First-principles data

Q: What does hybrid DFT (HSE06) give for the (110) face of La3NTeSe (space group P2_1/m) (3.8 Å thick film) (remark: doubtful: the gap is so narrow that the bands may be crossed or inverted)?
A: The calculated minimum direct band gap is 0.213 eV.

Q: What does DFT (PBEsol) give for Mg2C (space group Fm-3m)?
A: The longitudinal sound velocity v_l (polycrystalline) is 9.008 km/s, the polycrystalline transverse sound velocity is 5.724 km/s and the elastic Debye temperature θ_D is 791.0 K.

Task: estimate the DFT (r2SCAN) result for a neutral Au vacancy (site 4 of 5) in PtAu15 (space group P-6m2) (32-atom cell, Au-rich).
Answer: ΔE_f 0.4 eV

Q: What does hybrid DFT (HSE06) give for a Co atom occupying an Au lattice site in AuCr4GaS8 (space group F-43m) (1 in every 4 substituted) (remark: not the ground state)?
A: The mean density of states in a window of roughly ±0.4 eV centred on E_F is 0.082 states/eV per atom, the total magnetization of the cell is 50.01 Bohr magnetons and the maximum local spin moment is 2.906 Bohr magnetons.